Crystal, Space group, System, Method, Remark, Result
amorphous In-Ga-Zn oxide (In:Ga:Zn = 1:4:1), -, "Ga atom (bonded to 4 O; to 5 O without the defect; 2.30 Å from the defect) at an O vacancy with one H 3.1 Å away (charge -1; as H on metal; the missing O was bonded to 3 Ga; the metals nearest to the vacant site are Ga at 1.6 Å, Ga at 2.3 Å, Ga at 2.6 Å, Ga at 3.0 Å and Zn at 3.2 Å)", r²SCAN, "not checked against measurements; a learned potential made the glass; it may ionize in a larger cell; metals trap two of the electrons, and in HSE06 such forms are almost never as stable as charge +1; includes a lasting rearrangement of the glass; without the cell's charged background, about 0.2 eV higher per unit of positive charge; with the core hole its sign may differ", "Ga 1s binding energy shift without final-state effects, relative to the Ga average in the defect-free film 0.00 eV; initial-state Ga 1s core-level binding energy shift relative to the same atom in the defect-free structure 0.06 eV"
gaseous ScCl2(OtBu), -, name: (tert-butoxo)dichloroscandium, ωB97M-V//ωB97X-D3(BJ), -, cation relaxation energy (E_relaxed − E_neutral geometry) -0.78 eV; energy change on structural relaxation of the anion after vertical electron attachment -0.26 eV
amorphous InGaZnO4, -, "In atom (neighbours O at 2.11, 2.14, 2.23, 2.24, 2.28 and 2.35 Å; nearest metal Ga at 3.03 Å; 5.74 Å from the defect) at an O vacancy with one H 2.5 Å away (charge 0; as H on metal; the missing O was bonded to 2 In and 2 Zn; the metals nearest to the vacant site are In at 2.3 Å, Zn at 2.4 Å, Zn at 2.4 Å, In at 2.8 Å and Zn at 2.9 Å)", r²SCAN, a learned potential made the glass; it may ionize in a larger cell; this form is never the stable one in HSE06, site-projected s spin magnetisation (PAW sphere) 0.008 electrons; p-projected spin density integrated over the atomic PAW sphere 0.002 electrons; d-orbital spin population in the atom's PAW sphere 0.001 electrons
ruthenium oxide, "P4₂/mnm, tetragonal", "rutile-type structure, uniaxial tension along [110], other stresses relaxed", r²SCAN, "run without spin, though a magnetic state lies lower at the highest stress; past the first instability in r2SCAN", volumetric strain at a tensile strain of 5% 3.4 %; volumetric strain at a tensile strain of 6.2% 4.2 %; volumetric strain at a tensile strain of 7.5% 5.0 %; volumetric strain at a tensile strain of 8.8% 5.5 %; volumetric strain at a tensile strain of 9.4% 5.5 %